Calculated properties

The band of the Si-O stretch of O bonded to Ru and Si (one mode per cell) at the reacting site after the step O-Ru(C5H5)(CO)2* + H2O → O-Ru(OH)(CO)2* + CpH (earlier: RuCpEt(CO)2 binds at O-H and loses Et as C2H6) on SiO2(101) (α-cristobalite, 4.9 single silanols/nm²) (1.6 nm² cell) was studied in PBEsol (remark: the product may have lower forms), where its mean length of the stretching bonds equals 1.612 Å.